According to r2SCAN on HSE06 geometries, Tc at an interstitial site (Tc_i) in diamond cubic elemental silicon (charge -1, spin 1, about Td symmetry, nucleus: Si with 4 Si at 2.35 to 2.36 Å, 5.93 Å from the atom with the most spin, mean of 12 alike) (remark: sensitive to the k-mesh) has a net spin on the atom (in its Voronoi cell) of 0.010 electrons.

At the PBEsol on HSE06 geometries level, the C–Ge complex (C_Si–Ge_Si) in α-quartz silicon(IV) oxide (charge -1, spin 1/2, about C1 symmetry, nucleus: Si with 4 O at 1.58 to 1.63 Å, 3.25 Å from the atom with the most spin) (remark: this charge is never the stable one) shows a net spin on the atom (in its Voronoi cell) of 0.007 electrons.

According to r2SCAN on HSE06 geometries, substitutional Al on the Hf site (Al_Hf) in baddeleyite-type hafnium(IV) oxide (charge +1, spin 1, about C1 symmetry, nucleus: Hf with 7 O at 2.01 to 2.29 Å, 4.08 Å from the atom with the most spin) (remark: a lower, rearranged state exists) has a net spin on the atom (in its Voronoi cell) of -0.012 electrons.

At the r2SCAN on HSE06 geometries level, a Si vacancy defect (Vac_Si) in 4H-carborundum (#186) (4H polytype, charge -3, spin 1/2, on the quasi-cubic site of Si, about Cs symmetry, nucleus: Si with 4 C at 1.84 to 1.90 Å, 1.84 Å from the atom with the most spin) shows a net spin on the atom (in its Voronoi cell) of 0.009 electrons.

According to DD-PBE0 on HSE06 geometries, the Ti–vacancy complex (Ti_Si–Vac_N) in β-trisilicon tetranitride (charge 0, spin 1/2, on the N site with 3 Si at a mean 1.73 Å, about Cs symmetry, nucleus: Si with 3 N at 1.75 Å, 2.77 Å from the atom with the most spin) has a net spin on the atom (in its Voronoi cell) of 0.091 electrons.

At the DD-PBE0 on HSE06 geometries level, the Al–vacancy complex (Al_Si–Vac_N) in orthorhombic Si2N2O (disilicon dinitride oxide) (#36) (charge +1, spin 1/2, about C1 symmetry, nucleus: Si with 1 O at 1.59 Å and 2 N at 1.69 Å, 3.12 Å from the atom with the most spin) (remark: this charge is never the stable one; not fully relaxed) shows a net spin on the atom (in its Voronoi cell) of 0.278 electrons.

At the DD-PBE0 on HSE06 geometries level, the vacancy–vacancy complex (Vac_O–Vac_Zr) in baddeleyite (zirconium(IV) oxide) (charge -3, spin 1/2, on the O site with 3 Zr at a mean 2.09 Å, about C1 symmetry, nucleus: Zr with 6 O at 2.04 to 2.26 Å, with the most spin) shows a net spin on the atom (in its Voronoi cell) of 0.398 electrons.

At the DD-PBE0 on HSE06 geometries level, As on Al's site in alpha-Al2O3 (R-3c) (charge -3, spin 1/2, about C1 symmetry, nucleus: Al with 6 O at 1.85 to 2.02 Å, 2.67 Å from the atom with the most spin) (remark: this charge is never the stable one) shows a net spin on the atom (in its Voronoi cell) of 0.052 electrons.